At the PET-OMat-S (machine-learned potential) level, ordered AlTe$_{0.25}$S$_{0.75}$ (Pm$\bar{3}$m) shows an enthalpy of formation of -0.3 eV/atom.

At the PBEsol level, Cd$_{4}$ZnS$_{4}$Se (Imm2) shows an enthalpy of formation of -0.6 eV/atom.

According to r²SCAN, MgZr$_{2}$Au$_{3}$ (P4/mmm) has an enthalpy of formation of -0.6 eV/atom.

At the PBEsol level, In3BP4 (Pmm2) shows an enthalpy of formation of -0.1 eV/atom.